Calculated properties

HSE run on CuAuSr2 (R3m) finished: density of states within about 0.2 eV of the Fermi level = 0.443 states/eV per atom
GGA-PBEsol run on TaNbInC (P-3m1) finished: bulk modulus = 181 GPa
GGA-PBEsol run on GaBP2 (P3m1), biaxially strained by +1.5% in the (0001) plane finished: lowest optical phonon at the zone centre (negative if imaginary) = 67.79 cm⁻¹
GGA-PBEsol run on pyrite-type SiN2, biaxially strained by -1.2% in the (001) plane finished: volume = 7.2 Å³/atom
HSE run on PdCoGe4 (R-3m), biaxially strained by -2% in the (0001) plane finished: density of states within about 0.2 eV of the Fermi level = 0.232 states/eV per atom, mean in-plane stress, positive in tension = -4.270 GPa
HISS+SOC run on RhSrSi (P4/nmm) finished: volume = 24.5 Å³/atom
DD-r²SCANH run on HfO2 (P-3m1) finished: theoretical band gap = 7.33 eV; vs experimental value: HfO2 (phase not stated): band gap 5.6 eV (approximate, gate dielectric)
GGA-PBEsol run on Al6P3As2Sb (P-4m2) finished: transverse speed of sound in a polycrystal = 3.512 km/s, elastic Debye temperature = 412.2 K